According to SevenNet-0+D3(BJ) (machine-learned potential), La4TeSe3Cl4 (Fmm2) has a highest zone-centre vibration of the computed cell of 200.2 cm⁻¹.
According to DFT-LDA, ordered GeSe0.5S0.5 (Cm, no. 8) has a highest zone-centre vibration of the computed cell of 310.0 cm⁻¹.
At the SevenNet-l3i5+D3(BJ) (machine-learned potential) level, KMgAgTe2 (I-4m2, no. 119) shows a highest zone-centre vibration of the computed cell of 237.3 cm⁻¹.
According to r2SCAN meta-GGA, K2NaInF6 (Fm-3m, no. 225) has a highest zone-centre vibration of the computed cell of 536.5 cm⁻¹.
According to DFT (PBEsol), Rb2CrF5 (P4/mmm, no. 123) (+4.5% (001) biaxial strain, out-of-plane dimension fixed) has a highest zone-centre vibration of the computed cell of 597.9 cm⁻¹, a largest spin moment on one atom of 2.472 μB, an energy relative to the unstrained cell of 10.13 meV/atom and a mean in-plane stress, positive in tension of 1.765 GPa.
According to PET-OMat-S (machine-learned potential), RuPt (Pmma, no. 51) has a highest zone-centre vibration of the computed cell of 209.5 cm⁻¹.
According to r2SCAN+D3(BJ), HfZrBr8 (P2) has a highest zone-centre vibration of the computed cell of 283.0 cm⁻¹ and an energy of mixing from ZrBr4 and HfBr4 in the P2/c structure of -0.090 meV/atom.
At the EAM (force field) level, PdNi4 (I4/m, no. 87) shows a highest zone-centre vibration of the computed cell of 287.5 cm⁻¹.
At the DFT (PBEsol) level, BaTaNO2 (P4mm, no. 99) shows a highest zone-centre vibration of the computed cell of 903.4 cm⁻¹.
According to PET-OMat-S (machine-learned potential), SrMg2Cu2 (Fmmm, no. 69) has a highest zone-centre vibration of the computed cell of 251.2 cm⁻¹.
At the DFT (PBEsol) level, TiCoNiZn (F222, no. 22) shows a highest zone-centre vibration of the computed cell of 311.9 cm⁻¹.
According to SevenNet-0 (machine-learned potential), Co2MnNiB2 (Fmm2, no. 42) has a highest zone-centre vibration of the computed cell of 510.1 cm⁻¹ and an energy of mixing from CoNiB and CoMnB in the Fmmm structure of 32.76 meV/atom.
According to HSE06 hybrid DFT, Sr2MnHgO2Se2 (Cm, no. 8) has a highest zone-centre vibration of the computed cell of 587.9 cm⁻¹ and a largest spin moment on one atom of 4.034 μB.
According to HSE06 hybrid DFT, Cs2PtH2 (I4/mmm, no. 139) has a highest zone-centre vibration of the computed cell of 1951 cm⁻¹.
According to r2SCAN+D3(BJ), ordered HfSe0.5S1.5 (P-3m1, no. 164) has a highest zone-centre vibration of the computed cell of 334.9 cm⁻¹ and an energy of mixing from HfS2 and HfSe2 in the P-3m1 structure of 2.717 meV/atom.
At the r2SCAN meta-GGA level, Sr2H3Br (P-3m1) shows a highest zone-centre vibration of the computed cell of 1066 cm⁻¹.